Computed values

[PBE] Al1 In1 O3 (Imma, #74), +1% equibiaxial strain in (010): strain energy Es = 2.378 meV per atom, avg. in-plane stress (+ = tension) = 3.937 GPa
[PBEsol] C3 Nb2 Ta1 (Cm, #8): DOS near EF (about ±0.4 eV) = 0.433 states/eV per atom, E − E(C2/m order, 44% unlike pairs) = -0.125 meV per atom
[PBE] K1 O6 Sc1 Ti2 (P4/mmm, #123): mass per unit volume = 3.960 g/cc, mean distance to the closest neighbouring atom = 2.075 Å, lattice parameter along the a axis = 3.880 Å, c = 7.683 Å, Ti-site bond length averaged over the 6 nearest neighbours = 1.946 Å
[RPBE] C2 Ca3 Sn2 Zr3 (P-4m2, #115): formation enthalpy = -0.4 eV atom⁻¹
[PET-OMAD-S (machine-learned potential)] ordered GaP0.2As0.4Sb0.4 (R3m, #160) (remark: without LO-TO splitting): top zone-centre optical mode = 342 cm⁻¹
[PET-OMAD-S (machine-learned potential)] C2 Hf1 V1 W1 (R3m, #160): lowest q = 0 optical phonon frequency ν_opt (minus sign if imaginary) = 89.55 cm⁻¹
[PBEsol] CsYSn2O6 (I-42m): mass per unit volume = 6.832 g/cc, mean distance to the closest neighbouring atom = 2.191 Å, lattice parameter along the a axis = 5.684 Å, c = 8.354 Å, Y-site bond length averaged over the 4 nearest neighbours = 2.286 Å
[LDA] Al3 As1 P2 (P3m1, #156), sheared by +2.25% between the [1-100] and [11-20] axes: strain energy Es = 1.627 meV per atom, shear stress component = 1.115 GPa
[PBE] C1 Nb1 Si1 Sn1 (P3m1, #156): mass per unit volume = 5.619 g/cc, mean distance to the closest neighbouring atom = 2.203 Å, lattice parameter along the a axis = 3.468 Å, c = 14.29 Å, average first-shell bond length around the Nb site = 2.538 Å
[revPBE] BeCd2HgS4 (Pm): theoretical minimum direct band gap = 1.171 eV
[PBE] C1 Co2 Ga1 Mn1 (P4/mmm, #123): maximum local spin moment = 1.530 μB
[PBE] ordered Sc0.5In0.5N (P-4m2, #115) (remark: without LO-TO splitting): top zone-centre optical mode = 572 cm⁻¹
[PBE] Mg1 O2 Sn1 (Pm, #6): atomic volume = 17 Å³ per atom
[HSEsol] ordered Hg0.5Mg0.5Se0.5Te0.5 (Pmm2, #25): theoretical minimum direct band gap = 1.020 eV
[LDA] SnGe3Se3Te (Pm): directional harmonic mean hole mass ⟨1/mh*⟩⁻¹ = 0.346 m_e
[LDA] Co2 Ni1 Pt1 (Cmmm, #65): magnetic moment = 1.1 μB/atom